Task: estimate the PBEsol result for Si: the Si(001) surface with 2 As, 1 P and 1 H added, structure 864e29.
Answer: energy difference ΔE with respect to the starting configuration -2.45 eV